crystal; system; functional; remark; result
ligand redistribution Zr(CH3)Cl3(g) + Al(CH3)3(g) → Zr(CH3)2Cl2(g) + Al(CH3)2Cl(g); -; ωB97X-D3(BJ); -; "reaction entropy at 298 K and 1 bar 18.5 J/(mol K); zero-point contribution to the reaction enthalpy -2.6 kJ/mol"
(Mg, Ti) co-doped layered hexagonal GaN with 8.33% Mg and 8.33% Ti on the cation sites, layers held flat; εxx = εyy = -2% referred to the wurtzite phase's (0001) plane, one SQS realization, Ga40Mg4Ti4N48; r2SCAN; not checked against measurements; "lattice constant a 3.146 Å; lattice constant c 5.213 Å"
a-InGaO (In:Ga = 1:5); "In atom (with a share of the trapped electrons; neighbours O at 2.10, 2.12, 2.15 and 2.24 Å; nearest metal Ga at 2.62 Å; 5.06 Å from the defect) at interstitial H (charge -1; as a hydroxyl; nearest metals In at 2.5 Å, Ga at 2.6 Å, Ga at 2.6 Å, In at 3.0 Å and Ga at 3.2 Å)"; r2SCAN; "not checked against measurements; a learned potential made the glass; metals trap two of the electrons, and in HSE06 such forms are almost never as stable as charge +1; without the cell's charged background, about 0.2 eV higher per unit of positive charge; with the core hole its sign may differ"; "initial-state In 1s binding-energy shift (relative to its element's mean in the defect-free film) -0.18 eV; initial-state In 1s binding-energy shift (relative to the same atom without the defect) -0.49 eV"
AlH(CH3)2 adsorbed on Al-terminated θ-CuAl2(001) precovered with 2.2 Me-amd per nm²; 1.83 nm² cell, Me-amd: N,N'-dimethylacetamidinate; optB88-vdW//rev-vdW-DF2; "the same calculation in rev-vdW-DF2 missed its lab check on clean surfaces; the layer has a lower arrangement that the search missed"; adsorption energy (negative if bound) -2.15 eV
Si0.5Ge0.5(100)-(2×1):H (one H per dimer atom); etch step (*Ge)2(*SiH)Ge• + SF4(g) → (*Ge)2(*SiH)GeF + SF3(g) (the dangling bond taking F from SF4), in-plane cell area of 1.22 nm²; r²SCAN+rVV10; "not checked against measurements; one random arrangement of the alloy"; "adsorption energy before reaction (negative if bound) -0.52 eV; reaction energy (from the separated reactants to the adsorbed products, before desorption) -1.17 eV"
organosilicate glass (SiCOH) with one methyl group to three Si (modelled as Si30C10O55H30); reaction Si-CH3 + H2S → Si-SH + CH4 of one molecule with one Si-CH3 bond, at one 1.83 Å bond picked as typical, with the attacked Si bonded to 3 O and 1 C, and the leaving C to 3 H and 1 Si at angles of 110°, 111° and 112° to the bond; PBE0-D3(BJ) on r²SCAN+rVV10 geometries; "not checked against measurements; the glass is a bond-switching model"; energy of the molecule beside the bond before it reacts (relative to the free gas and the empty glass) -0.46 eV
tungsten (110) (clean starting surface, added hydrogen coverage 10.6 nm⁻²); recoil ejection of WH from the surface, whole-group outward normal kick of WH (shared ligands counted), surface bonds 10 W-W + 2 W-H + 2 H-W, W depth 1.06 Å below the highest atom, 0.85 nm² cell at 0 K; RPBE on r²SCAN geometries; the same calculation in r2SCAN missed its lab check on differences between elements' cohesive energies; frozen-atom removal energy (to take neutral WH far away with every atom frozen) 9.69 eV
interfacial Sc in the Cu(111)/Si3N4(0001) coincidence interface (beta polymorph of Si3N4); areal solute density 1/0.50 nm⁻², commensurate 9:1 surface cells, θ = 0°, ε(Si3N4) = -0.3%, -0.3%; r2SCAN; "this method missed its lab check; an idealized interface, with no sites tried inside the Si3N4; the conductor would break within itself first; the fracture surfaces are metastable; includes a transfer of charge that parted faces wouldn't have"; "Rice-Wang change in the work of separation per solute atom (negative if embrittling) (solute on the Si3N4 fracture surface) -1.08 eV; change in the work of separation per area (solute on the Si3N4 fracture surface) -0.35 J/m²"
a single Ni adatom on monolayer MoS2 under 3% of biaxial tension; -; HSE06+D3(BJ)//r²SCAN+rVV10; "the same calculation in r2SCAN+rVV10 missed its lab check on metal adatoms; D3's coefficients switch near this geometry"; adsorption energy from the free atom (negative if bound) -2.529 eV
non-crystalline SiO2 bearing 4.1 surface OH groups per nm²; "reaction O-H* + O-Nb(OEt)4* → (O)2Nb(OEt)3* + EtOH (later ligand exchange; following O-H* + Nb(OEt)5 → O-Nb(OEt)4* + EtOH; the grafted Nb is bonded to one O and one OH of the surface), simulation cell of area 1.45 nm²"; HSE06-D3(BJ)//r²SCAN+rVV10 with a CCSD(T) cluster correction; "not checked against measurements; one patch of a glass that a learned potential made"; "reaction energy (to the separated products) 0.85 eV; reaction energy (to the adsorbed products, before desorption) -0.60 eV; desorption energy of the gaseous product 1.45 eV"
C-type Sc2O3; Zr_{Sc}–Zr_{Sc} complex, q = -2, 6-fold coordinated Sc site, host Sc–O bond lengths 2.08–2.16 Å; r2SCAN; such values missed their lab check, which had only other elements; "initial-state Sc 2p binding-energy shift from the perfect crystal (one atom 2.7 Å from the defect's centre) -0.59 eV; initial-state Sc 2p binding-energy shift from the perfect crystal (one atom 2.9 Å from the defect's centre) -1.02 eV; initial-state Sc 2p binding-energy shift from the perfect crystal (one atom 3.0 Å from the defect's centre) -1.05 eV; initial-state Sc 2p binding-energy shift from the perfect crystal (one atom 3.2 Å from the defect's centre) -0.67 eV; initial-state Sc 2p binding-energy shift from the perfect crystal (one atom 3.6 Å from the defect's centre) -0.48 eV; initial-state Sc 2p binding-energy shift from the perfect crystal (one atom 3.7 Å from the defect's centre) -0.42 eV"
Si(SiH3)(OH)2-SiH3 + HO2⁻ reaction in water (Si–Si bond oxidation, silicon cluster model); stepwise oxidation, etchant concentration 1 mol/L, no extra explicit H2O; ωB97M-V/SMD//B3LYP-D4; "this method missed its lab check; with so few waters the barrier may be far off"; "gas-phase electronic part of the Gibbs energy barrier at 25 °C 7.0 kJ/mol; continuum solvation part of the Gibbs energy barrier at 25 °C 11.4 kJ/mol; zero-point part of the Gibbs energy barrier at 25 °C 1.5 kJ/mol; thermal enthalpy part of the Gibbs energy barrier at 25 °C -2.9 kJ/mol; entropic (-TΔS) part of the Gibbs energy barrier at 25 °C 7.9 kJ/mol"
amorphous HfO2 surface at a coverage of 6.7 F atoms per nm²; "surface Hf atom (bonded to 5 O and F, and to Cl of the adsorbate; 3.4 Å below the adsorbate-free surface's top heavy atom) beside intact adsorbed ZrCl4, at a coverage of 0.84/nm²"; PBEsol ΔSCF on r²SCAN+rVV10 geometries; "its lab check passed, but had no case like this; one small patch, and a learned potential made the glass; the surface is metastable, as it has a lower form; a bond of the surface opens; less sure for a transition metal in a compound"; core-level Hf 4f7/2 binding-energy shift (relative to the substrate's own line) 0.54 eV
gaseous Ti(CH2Ph)Cl3; name: (benzyl)trichlorotitanium; PBE0-D3(BJ)//ωB97X-D3(BJ); not checked against measurements; "vertical ionization energy 8.43 eV; adiabatic ionization energy 8.06 eV; vertical electron affinity 1.89 eV; adiabatic electron affinity 2.39 eV; anion vertical detachment energy 2.74 eV"
MgF2 (110); ligand transfer F* + AlCl(CH3)2 → Cl* + AlF(CH3)2, which hands Cl to a top Mg atom (originally bonded to 5 F), cell area 1.58 nm²; ωB97M-V//r²SCAN+rVV10; "r2SCAN+rVV10 missed its lab check on barriers; no saddle was found; the ligand ends on another atom"; activation barrier (from the adsorbed state) 2.02 eV
Cl at the Σ75 (3 -4 0)/(2 -11 10) 52.2° asymmetric GB in CsCl-type NiAl; energetically lowest configuration sampled, 3.25 solute atoms per square nanometre; r2SCAN; "not checked against measurements; the solute changed the boundary's structure; counted from an added atom in the bulk, though it's lower there on a host's site; a lower structure may exist"; segregation energy from an interstitial site in bulk NiAl (negative if bound) (mean per solute atom) -5.86 eV